Task: estimate the DFT (LDA) result for Al1 Po2 Tl1 in I4/mcm, No. 140.
Answer: enthalpy of formation -0.3 eV/atom

Task: estimate the LAK result for intermetallic CaAuBi in P4/nmm, No. 129 (remark: doubtful: it includes the strain energy of another functional's geometry).
Answer: enthalpy of formation -0.5 eV/atom

Q: What does PET-MAD-S 1.6 (machine-learned potential) give for As4 Mg2 Si1 Sn1 in I-42m, No. 121?
A: The enthalpy of formation is -0.4 eV/atom.

Q: What does hybrid DFT (HSE06) give for nickel manganese niobium oxide (NiMn<sub>2</sub>NbO<sub>6</sub>) in P1, No. 1?
A: The enthalpy of formation is -2.1 eV/atom.

Q: What does DFT (r2SCAN) give for F4 K2 O2 Os1 in C2/m, No. 12 (remark: doubtful: two programs disagree under PBEsol)?
A: The enthalpy of formation is -2.2 eV/atom.

Q: What does SCAN+rVV10 give for Bi1 Sb2 Te3 in P-3m1, No. 164?
A: The enthalpy of formation is -0.1 eV/atom.

Task: estimate the OFR2 result for silver manganese selenide (AgMnSe<sub>2</sub>) in R3m, No. 160 (remark: doubtful: it includes the strain energy of another functional's geometry).
Answer: enthalpy of formation -0.4 eV/atom

Task: estimate the DFT-PBEsol result for intermetallic Fe<sub>5</sub>CoPt<sub>6</sub> in Immm, No. 71.
Answer: enthalpy of formation -0.2 eV/atom

Q: What does DFT (LDA) give for manganese indium silicide (Mn<sub>3</sub>In<sub>2</sub>Si) in Cmmm, No. 65 (remark: doubtful: it includes the strain energy of another functional's geometry)?
A: The enthalpy of formation is 0.2 eV/atom.

Q: What does r2SCAN+D3(BJ) give for Cu1 Ga2 O6 Si1 in P-6m2, No. 187?
A: The enthalpy of formation is -1.8 eV/atom.

Q: What does DFT (LDA) give for Mo2 Se2 Te4 Ti1 in P3m1, No. 156 (remark: doubtful: it includes the strain energy of another functional's geometry)?
A: The enthalpy of formation is -0.5 eV/atom.

Q: What does RPA@r2SCAN give for HfSe2 in Pnma?
A: The enthalpy of formation is -1.3 eV/atom.

Task: estimate the DFT-PBEsol result for lanthanum copper nitride (La<sub>3</sub>CuN<sub>3</sub>) in P4/mmm, No. 123.
Answer: enthalpy of formation -1.2 eV/atom

Task: estimate the DFT (LDA) result for intermetallic TaMnAl<sub>2</sub> in P4/mmm, No. 123.
Answer: enthalpy of formation -0.2 eV/atom

Task: estimate the SG4 result for Ti2InN in R3m.
Answer: enthalpy of formation -1.2 eV/atom

Q: What does DFT (r2SCAN) give for titanium molybdenum nitride (Ti<sub>2</sub>Mo<sub>2</sub>N<sub>3</sub>) in I4/mmm, No. 139?
A: The enthalpy of formation is -1.2 eV/atom.